Task: estimate the r²SCAN result for a dilute Cl solute in TiMoN2 (Pmmn).
Answer: E_sol(Cl_N) 4.17 eV, enthalpy of solution of Cl substituting for N at the solubility limit 5.93 eV and Cl_N defect relaxation volume ΔV_rel 10.6 Å^3

Task: estimate the r²SCAN+rVV10 result for Sr4SnAs4 (P-43n).
Answer: elastic shear modulus 24 GPa and Young's modulus 62 GPa